Simulation summary

Compound; System; Functional; Remark; C_Q (e²qQ/h) of ¹⁷O [MHz]
amorphous InGaZnO4; "O atom (bonded to 2 In and 1 Ga; 3.29 Å from the defect) at an O vacancy holding two H (charge +2; as one H on metal and a hydroxyl; the missing O was bonded to 2 In, 1 Ga and 1 Zn; nearest metals In at 2.0 Å, Zn at 2.1 Å, Ga at 2.3 Å, In at 2.8 Å and Zn at 3.2 Å)"; HSE06 on r2SCAN geometries; "such values missed their lab check; a learned potential made the glass"; 6.36